Calculated properties

* cesium barium arsenide (CsBaAs) in No. 189: HSE06 volume 39.9 Å³/atom
* platinum palladium silicide (Pt6Pd5Si) in No. 65: PBEsol formation energy -0.17 eV/atom
* La3Cu2Sn4 intermetallic in No. 12, +2% biaxial strain parallel to (100), zero out-of-plane strain: HISS density of states within about 0.2 eV of the Fermi level 0.310 states/eV per atom, energy relative to the unstrained cell 12.06 meV/atom, mean in-plane stress, positive in tension 3.436 GPa
* tantalum niobium titanium carbide (TaNb4TiC3) in No. 8: SevenNet-0 (machine-learned potential) formation energy -0.59 eV/atom